Calculated properties

adsorbate-free Pd(111), surface Pd atom (bonded to 9 Pd, and to O of the adsorbate; level with the adsorbate-free surface's top heavy atom; one of 3 alike) beside the adsorbed product of the step H2O → OH* + H* (H2O dissociates at a bond to H), surface coverage 0.95 nm⁻²
functional: r2SCAN+rVV10
remark: the product may have lower forms
shortest bond length Pd-Pd: 2.69 Å
longest bond length Pd-Pd: 2.90 Å
bond length Pd-O (to the adsorbate): 2.16 Å